Within PBEsol, Sc₃Y₂N₅ (I4/mmm, #139) is found to have a crystallographic density Dx of 5.071 g cm⁻³, a mean nearest-neighbour distance of 2.259 Å, an a-axis lattice constant of 3.291 Å, a c-axis length of 23.14 Å and a mean Y-site bond distance (CN = 6) of 2.338 Å.
RuPt₂NiSi₂ (R3̄m, #166) (pressure: 20 GPa) was studied in LDA, where its crystallographic density Dx equals 13.74 g cm⁻³, its mean nearest-neighbour distance equals 2.416 Å, its distance from nickel to the closest atom in its first coordination shell equals 2.304 Å, its longest Ni–neighbour distance in the first coordination sphere equals 2.304 Å and its relative volume change equals -14.61 %.